Calculated properties

Compound; Space group; System; Method; Remark; Result
amorphous In-Zn oxide (In:Zn = 1:2); -; "Zn atom (neighbours O at 1.95, 1.96, 1.98 and 1.99 Å; nearest metal Zn at 2.81 Å; 2.31 Å from the defect) at interstitial H (charge +1; as a hydroxyl; nearest metals Zn at 2.3 Å, Zn at 2.4 Å, Zn at 2.6 Å, Zn at 2.6 Å and Zn at 2.6 Å)"; HSE06 ΔSCF on r2SCAN geometries; "not checked against measurements; a learned potential made the glass; without the cell's charged background, about 0.2 eV higher per unit of positive charge"; XPS chemical shift ΔE_b of the Zn 2p level relative to its mean in the defect-free film 0.57 eV
amorphous InGaZnO_x (In/Ga/Zn molar ratio 10/1/1); -; metal atom (of those within 4 Å) whose 1s level changes most at an O vacancy (charge +2); r2SCAN ΔSCF; "not checked against measurements; a learned potential made the glass; without the cell's charged background, about 0.2 eV higher per unit of positive charge; some sites aren't minima in HSE06; some sites include a lasting rearrangement of the glass"; "Zn 2p binding energy minus its mean value in the defect-free film (minimum over 5 Zn sites) 0.04 eV; Zn 2p BE shift vs. the defect-free film's Zn mean (highest of 5 sites occupied by Zn) 0.63 eV"
amorphous InGaZnO_x (In/Ga/Zn molar ratio 5/1/6); -; "Zn atom (neighbours O at 1.92, 1.94, 1.96 and 2.10 Å; nearest metal Zn at 3.05 Å; 1.87 Å from the defect) at an O vacancy (charge +2; the missing O was bonded to 1 In, 1 Ga and 2 Zn; nearest metals Zn at 1.9 Å, Zn at 2.2 Å, Ga at 2.4 Å, In at 2.6 Å and Zn at 3.1 Å)"; LAK ΔSCF on r2SCAN geometries; "not checked against measurements; a learned potential made the glass; without the cell's charged background, about 0.2 eV higher per unit of positive charge"; XPS chemical shift ΔE_b of the Zn 2p level relative to its mean in the defect-free film 0.35 eV
amorphous In-Zn mixed oxide with a molar In-to-Zn ratio of 1:5; -; "Zn atom (neighbours O at 1.95, 1.97 and 1.98 Å; H at 1.66 Å; nearest metal Zn at 2.92 Å; 1.66 Å from the defect) at an O vacancy with one H 2.6 Å away (charge +1; as H on metal; the missing O was bonded to 1 In and 3 Zn; the metals nearest to the vacant site are Zn at 2.4 Å, Zn at 2.6 Å, Zn at 2.7 Å, In at 2.9 Å and Zn at 3.1 Å)"; HSE06 ΔSCF on r2SCAN geometries; "not checked against measurements; a learned potential made the glass; includes a lasting rearrangement of the glass; without the cell's charged background, about 0.2 eV higher per unit of positive charge"; XPS chemical shift ΔE_b of the Zn 2p level relative to its mean in the defect-free film 0.47 eV
amorphous InGaZnO_x (In/Ga/Zn molar ratio 3/1/2); -; "Zn atom (neighbours O at 1.96, 1.98 and 2.00 Å; H at 1.64 Å; nearest metal Zn at 3.05 Å; 1.64 Å from the defect) at interstitial H (charge -1; as H on metal; nearest metals Zn at 1.6 Å, Zn at 1.8 Å, Zn at 3.0 Å, Zn at 3.6 Å and Ga at 3.7 Å)"; LAK ΔSCF on r2SCAN geometries; "not checked against measurements; a learned potential made the glass; usually not the lowest form at this charge; includes a lasting rearrangement of the glass; without the cell's charged background, about 0.2 eV higher per unit of positive charge"; XPS chemical shift ΔE_b of the Zn 2p level relative to its mean in the defect-free film 0.00 eV
amorphous Ga-Zn mixed oxide with a molar Ga-to-Zn ratio of 1:2; -; "Zn atom (neighbours O at 1.89, 1.92, 1.98 and 2.06 Å; nearest metal Zn at 3.00 Å; 2.43 Å from the defect) at interstitial H (charge +1; as a hydroxyl; nearest metals Ga at 2.3 Å, Zn at 2.4 Å, Ga at 2.4 Å, Ga at 2.6 Å and Zn at 2.7 Å)"; LAK ΔSCF on r2SCAN geometries; "not checked against measurements; a learned potential made the glass; without the cell's charged background, about 0.2 eV higher per unit of positive charge"; XPS chemical shift ΔE_b of the Zn 2p level relative to its mean in the defect-free film 0.08 eV
GaN (gallium nitride); -; vacancy–Zn complex (VN–ZnGa), charge 0, atom: Zn with 3 N at 1.97 Å, part of the defect; r2SCAN ΔSCF; such values missed their lab check, which had only other elements; "Zn 2p XPS chemical shift vs. Zn on the Ga site (q = -1) 1.10 eV; initial-state Zn 2p binding-energy shift with respect to the Zn_Ga defect with charge -1 1.32 eV; core-hole screening contribution to the Zn 2p binding-energy shift with respect to substitutional Zn_Ga with charge -1 -0.22 eV"
amorphous InGaZnO_x (In/Ga/Zn molar ratio 3/2/1); -; "Zn atom (neighbours O at 1.87, 1.89 and 2.01 Å; nearest metal Zn at 3.18 Å; 2.47 Å from the defect) at an O vacancy (charge +2; the missing O was bonded to 1 In, 1 Ga and 2 Zn; nearest metals Ga at 2.3 Å, Zn at 2.3 Å, Zn at 2.5 Å, In at 2.6 Å and Zn at 3.1 Å)"; r2SCAN ΔSCF; "not checked against measurements; a learned potential made the glass; without the cell's charged background, about 0.2 eV higher per unit of positive charge"; XPS chemical shift ΔE_b of the Zn 2p level relative to its mean in the defect-free film 0.80 eV
amorphous InGaZnO_x (In/Ga/Zn molar ratio 1/2/1); -; "Zn atom (with a share of the trapped electrons; neighbours O at 1.94, 1.97 and 2.04 Å; nearest metal In at 2.66 Å; 1.74 Å from the defect) at an O vacancy (charge 0; the missing O was bonded to 2 In, 1 Ga and 1 Zn; nearest metals Zn at 1.7 Å, In at 2.1 Å, In at 2.1 Å, Ga at 2.5 Å and In at 3.3 Å)"; r2SCAN ΔSCF; "not checked against measurements; a learned potential made the glass"; XPS chemical shift ΔE_b of the Zn 2p level relative to its mean in the defect-free film -0.46 eV
SiO₂ on InGaZnO₄ (both amorphous); -; "Zn atom (bonded to 4 O at 1.95 to 2.19 Å and 1 Cl at 2.38 Å; bonded to the added Cl; 2.2 Å into the amorphous InGaZnO4 from the interface) at an O vacancy with added Cl (charge +1; 3.3 Å into the amorphous InGaZnO4 from the interface) in a stack"; r2SCAN ΔSCF on HSE06 geometries; "atoms' shifts narrowly missed their lab check; one small model of the interface; includes a wider rearrangement of the stack"; Zn 2p core-level shift relative to the same atom in the defect-free structure 0.76 eV
amorphous InGaZnO_x (In/Ga/Zn molar ratio 1/3/2); -; "Zn atom (neighbours O at 1.87, 1.92, 1.97 and 2.30 Å; nearest metal Ga at 2.87 Å; 2.61 Å from the defect) at an O vacancy (charge +2; the missing O was bonded to 2 Ga and 1 Zn; nearest metals Ga at 1.9 Å, Zn at 2.6 Å, Ga at 2.6 Å, Ga at 3.3 Å and Zn at 3.4 Å)"; r2SCAN ΔSCF; "not checked against measurements; a learned potential made the glass; without the cell's charged background, about 0.2 eV higher per unit of positive charge"; XPS chemical shift ΔE_b of the Zn 2p level relative to its mean in the defect-free film 0.03 eV
amorphous In-Ga-Zn oxide (In:Ga:Zn = 3:1:1); -; "Zn atom (with a share of the trapped electrons; neighbours O at 1.95 and 2.04 Å; H at 1.68 Å; nearest metal In at 2.57 Å; 1.68 Å from the defect) at an O vacancy holding one H (charge -1; as H on metal; the missing O was bonded to 2 In and 2 Zn; nearest metals Zn at 1.7 Å, Zn at 1.9 Å, In at 2.4 Å, Zn at 2.5 Å and Ga at 3.2 Å)"; HSE06 ΔSCF on r2SCAN geometries; "not checked against measurements; a learned potential made the glass; it may ionize in a larger cell; metals trap two of the electrons, and in HSE06 such forms are almost never as stable as charge +1; includes a lasting rearrangement of the glass; without the cell's charged background, about 0.2 eV higher per unit of positive charge"; XPS chemical shift ΔE_b of the Zn 2p level relative to its mean in the defect-free film 0.09 eV
Al₂O₃ on InGaZn₄O₇ (both amorphous); -; "added Zn atom (bonded to 4 O at 1.89 to 2.24 Å; 0.2 Å into the amorphous InGaZn4O7 from the interface) at Zn on Al's site (charge -1; 0.2 Å into the amorphous InGaZn4O7 from the interface) in a stack"; PBEsol ΔSCF on HSE06 geometries; "atoms' shifts narrowly missed their lab check; one small model of the interface"; "Zn 2p XPS peak shift toward higher binding energy from the average position inside the amorphous InGaZn₄O₇ before the defect is introduced -0.47 eV; initial-state contribution to the Zn 2p core-level shift relative to the mean line position inside defect-free amorphous InGaZn₄O₇ -0.71 eV; final-state term in ΔE_B(Zn 2p), taking the interior mean of the defect-free amorphous InGaZn₄O₇ as zero 0.24 eV"
zinc-blende ZnS; F-43m; S on the Zn site (SZn), charge +2, atom: Zn with 3 S at 2.25 to 2.26 Å, 2.9 Å from the defect; r2SCAN ΔSCF; such values missed their lab check, which had only other elements; "Zn 2p core-level shift relative to the perfect crystal 1.33 eV; initial-state contribution to the Zn 2p core-level shift relative to the perfect crystal 1.31 eV; final-state contribution to the Zn 2p core-level shift relative to the perfect crystal 0.02 eV"
Al₂O₃ on InGaZnO₄ (both amorphous); -; "Zn atom (bonded to 5 O at 1.94 to 2.29 Å; 3.4 Å from the defect's centre; 0.5 Å into the amorphous InGaZnO4 from the interface) at C on O's site with added H (charge +5; 2.7 Å into the amorphous InGaZnO4 from the interface) in a stack"; PBEsol ΔSCF on HSE06 geometries; "atoms' shifts narrowly missed their lab check; one small model of the interface; includes a wider rearrangement of the stack; atoms move off their sites"; "Zn 2p core-level shift relative to the same atom in the defect-free structure 1.80 eV; Zn 2p core-level shift in the initial-state approximation, with respect to the same atom in the absence of the defect 1.78 eV; final-state contribution to the Zn 2p core-level shift relative to the same atom without the defect 0.02 eV"
amorphous In-Zn mixed oxide with a molar In-to-Zn ratio of 1:3; -; "Zn atom (with a share of the trapped electrons; neighbours O at 1.92, 1.95 and 2.33 Å; nearest metal In at 2.51 Å; 2.68 Å from the defect) at interstitial H (charge -1; as a hydroxyl; nearest metals Zn at 2.5 Å, Zn at 2.6 Å, Zn at 2.7 Å, Zn at 2.7 Å and In at 2.9 Å)"; HSE06 ΔSCF on r2SCAN geometries; "not checked against measurements; a learned potential made the glass; it may ionize in a larger cell; metals trap two of the electrons, and in HSE06 such forms are almost never as stable as charge +1; includes a lasting rearrangement of the glass; without the cell's charged background, about 0.2 eV higher per unit of positive charge"; XPS chemical shift ΔE_b of the Zn 2p level relative to its mean in the defect-free film 0.20 eV